1. orthorhombic Bi2Al4O9 (Pbam, #55), Co-on-Al substitution (6-fold site), substituted fraction x = 1/8: r²SCAN theoretical largest gap near E_F 2.271 eV, theoretical energy gap between occupied and unoccupied states 2.271 eV
2. monoclinic Sb2SeTe2 (C2/m, #12): r²SCAN+D3(BJ) (remark: doubtful: the gap is so narrow that the bands may be inverted) hole effective mass (harmonic mean over directions) 0.106 m0
3. cubic K2SBr6 (Fm-3m, #225): r²SCAN V/N 31 Å^3/atom
4. orthorhombic HfTi2C (Cmmm, #65): PET-MAD-S 1.6 (machine-learned potential) (remark: without LO-TO splitting) maximum zone-center phonon frequency (no LO-TO splitting) 609 cm^-1